* trigonal In$_2$Pd$_2$Sc in P-3m1, trigonal, (10-10) face: r2SCAN surface energy per unit area 1.26 J/m2
* orthorhombic NaOSr$_2$ in Cmme, orthorhombic, (010) face: r2SCAN surface energy per unit area 0.28 J/m2
* cubic Al$_3$As$_4$In in P-43m, cubic, (331) face: r2SCAN+rVV10 (remark: may be polar) surface energy per unit area 1.08 J/m2
* orthorhombic CaF$_6$Ni$_2$ in Pbcn, orthorhombic, (210) face: r2SCAN surface energy per unit area 0.73 J/m2
* cubic AsGa$_4$P$_3$ in P-43m, cubic, (331) face: r2SCAN (remark: may be polar) surface energy per unit area 1.08 J/m2
* PrMg2Ni9 in R-3m, (01-15) surface: r2SCAN surface energy per unit area 1.83 J/m2
* HfGeTe3 in Pnma, (103) surface: r2SCAN+rVV10 surface energy per unit area 0.20 J/m2
* PbCdTe2 in R-3m, (10-17) surface: r2SCAN+rVV10 surface energy per unit area 0.43 J/m2